Computed values

## Ba3ZrTi2O9 (barium zirconium titanium oxide) (Amm2)
DFT (PBE) results
average electron effective mass: 0.85 m0